Simulation summary

formula & space group & theory & mean atomic volume [Å³/atom] \\
\hline
trigonal Ga2ZnRu2Mg & #164 & DFT (PBEsol) & 14.1 \\
orthorhombic Zn3CdMgO5 & #44 & HISS & 12.5 \\